Within ωB97M-V//ωB97X-D3(BJ), gaseous AlMe2(tBu) (name: (tert-butyl)dimethylaluminium) (remark: the ion is at best metastable) is found to have a contribution of aluminum 3p atomic orbitals to the molecular orbital holding the excess electron in the relaxed anion of 58 %, a contribution of aluminum 3s atomic orbitals to the molecular orbital holding the excess electron in the relaxed anion of 14 %, a contribution of hydrogen 1s atomic orbitals to the molecular orbital holding the excess electron in the relaxed anion of 7 %, a contribution of carbon 2p atomic orbitals to the molecular orbital holding the excess electron in the relaxed anion of 6 %, a weight of the relaxed anion's excess-electron orbital outside the span of the occupied free-atom shells of 12 % and an excess-electron orbital RMS radius (optimised anion) of 2.5 Å.
Within ωB97M-V//ωB97X-D3(BJ), gaseous AlMe2(SMe) (name: (methanethiolato)dimethylaluminium) is found to have a contribution of aluminum 3p atomic orbitals to the molecular orbital holding the excess electron in the relaxed anion of 46 %, a contribution of aluminum 3s atomic orbitals to the molecular orbital holding the excess electron in the relaxed anion of 18 %, a contribution of sulfur 3p atomic orbitals to the molecular orbital holding the excess electron in the relaxed anion of 7 %, a contribution of hydrogen 1s atomic orbitals to the molecular orbital holding the excess electron in the relaxed anion of 6 %, a contribution of carbon 2p atomic orbitals to the molecular orbital holding the excess electron in the relaxed anion of 5 % and a weight of the relaxed anion's excess-electron orbital outside the span of the occupied free-atom shells of 14 %.